clean (100) surface of silicon with buckled dimers in a p(2×2) arrangement, one impact of a neutral 5 eV F atom, θ_i = 0° from the normal, aim point 0.1 Å off the topmost Si, impact parameter b = 0.10 Å (top Si) and 1.82 Å (Si, 1.4 Å deep), T_slab = 0 K, at peak projectile force F_max
functional: PBEsol on r2SCAN geometries
remark: not checked against measurements; one trajectory, not a mean
potential energy with respect to the substrate at rest and the projectile at infinite separation: 1.29 eV

α-cristobalite SiO2(101) bearing 4.9 Si–H bonds per nm², one impact of a neutral 25 eV Ar atom, normal incidence, aim point 0.1 Å from the highest-lying Si, line–atom distances 0.68 Å (H, 1.3 Å above top) and 0.10 Å (Si, at top), 0 K slab, at the peak of the force on the projectile
functional: HSE06 on r2SCAN geometries
remark: not checked against measurements; one trajectory, not a mean
potential energy with respect to the substrate at rest and the projectile at infinite separation: 13.61 eV

chlorinated m-HfO2(-111) with 2.3 singly coordinated and 6.9 bridging Cl per nm², one impact of a neutral 15 eV Ar atom, incident along the normal, aimed at a point 0.1 Å from the highest Hf atom, on a line that passes 0.10 Å from Hf at the top and 1.27 Å from O 1.5 Å below the top, slab at 0 K, at the moment of the greatest force on the projectile
functional: r2SCAN
remark: not checked against measurements; one trajectory, not a mean
potential energy with respect to the substrate at rest and the projectile at infinite separation: 10.37 eV